DFT results

the gas-phase dissociative electron attachment e⁻ + CoCl → Co⁻ + Cl by PBE0-D3(BJ)//ωB97X-D3(BJ) (remark: not checked against measurements; the double hybrid and the other functionals disagree) => thermochemical threshold at 0 K 3.01 eV
SiF(NH₂)₂⁺ + NH₂⁻ channel in the electron-impact ion-pair dissociation of gas-phase SiF(NH₂)₃ by CCSD(T)//ωB97X-D3(BJ) (remark: not checked against measurements) => thermochemical threshold at 0 K 10.52 eV
dissociative electron capture by gaseous CuBr₂ to give CuBr + Br⁻ by B2GP-PLYP-D3(BJ)//ωB97X-D3(BJ) (remark: not checked against measurements; the double hybrid and the other functionals disagree) => thermochemical threshold at 0 K -1.93 eV
gas-phase dissociative electron attachment e⁻ + MoCl3(NCMe) → MoCl2(NCMe) + Cl⁻, NCMe: acetonitrile by r2SCAN-D4//ωB97X-D3(BJ) (remark: not checked against measurements) => thermochemical threshold at 0 K -0.59 eV
gas-phase DEA pathway of (CF₃)₂CHOH with CF₃CHCF₃⁻ as the ionic fragment and OH as the neutral fragment, parent molecule: hexafluoroisopropanol by B2GP-PLYP-D3(BJ)//ωB97X-D3(BJ) (remark: not checked against measurements) => thermochemical threshold at 0 K 1.41 eV
gas-phase dissociative electron attachment e⁻ + cyclohexanone → C6H9O (SMILES O=C1[CH]CCCC1) + H⁻ by r2SCAN-D4//ωB97X-D3(BJ) (remark: not checked against measurements) => thermochemical threshold at 0 K 2.90 eV
gas-phase dissociative electron attachment e⁻ + SiMe(NH2)3 → Si(NH2)3 + CH3⁻ by r2SCAN-D4//ωB97X-D3(BJ) (remark: not checked against measurements) => thermochemical threshold at 0 K 3.80 eV
gas-phase dissociative ionization e⁻ + BMe2(NSi2H6) → BMe2 + NSi2H6⁺ (rearranged) + 2 e⁻ by PBE0-D3(BJ)//ωB97X-D3(BJ) (remark: not checked against measurements) => thermochemical threshold at 0 K 11.45 eV
electron-impact fragmentation of TaCl₂I gas into the cation TaCl₂⁺ and the atomic anion I⁻ by ωB97M-V//ωB97X-D3(BJ) (remark: not checked against measurements; a ground state's spin is unsure) => thermochemical threshold at 0 K 8.07 eV
gas-phase dissociative ionization e⁻ + CHCl=CHCl → CHClCH + Cl⁺ + 2 e⁻, parent molecule: (Z)-1,2-dichloroethylene by PBE0-D3(BJ)//ωB97X-D3(BJ) => thermochemical threshold at 0 K 17.00 eV
gas-phase dissociative ionization e⁻ + MoCp2(OH) → MoCp(OH)⁺ + Cp + 2 e⁻ by B2GP-PLYP-D3(BJ)//ωB97X-D3(BJ) (remark: not checked against measurements) => thermochemical threshold at 0 K 9.56 eV
the gas-phase ion-pair formation e⁻ + NbO(OH) → NbO⁺ + OH⁻ + e⁻ by PBE0-D3(BJ)//ωB97X-D3(BJ) (remark: not checked against measurements) => thermochemical threshold at 0 K 10.18 eV
gas-phase dissociative electron attachment e⁻ + InCl(NMe3) → In(NMe3)⁻ + Cl by ωB97M-V//ωB97X-D3(BJ) (remark: not checked against measurements) => thermochemical threshold at 0 K 4.66 eV
gas-phase ion-pair formation e⁻ + Rh(acac)(cod) → Rh(acac)⁻ + cod⁺ + e⁻, acac: acetylacetonato, cod: 1,5-cyclooctadiene by PBE0-D3(BJ)//ωB97X-D3(BJ) (remark: not checked against measurements; the double hybrid and the other functionals disagree; a ground state's spin is unsure) => thermochemical threshold at 0 K 11.53 eV
the gas-phase dissociative electron attachment e⁻ + IrCp(CO)(py) → IrCp(CO)⁻ + pyridine, py: pyridine by PBE0-D3(BJ)//ωB97X-D3(BJ) (remark: not checked against measurements) => thermochemical threshold at 0 K 0.29 eV
gas-phase dissociative electron attachment e⁻ + CoCp(CO)(PH3) → Co(CO)(PH3) + Cp⁻ by B2GP-PLYP-D3(BJ)//ωB97X-D3(BJ) (remark: not checked against measurements; spin-contaminated) => thermochemical threshold at 0 K 1.89 eV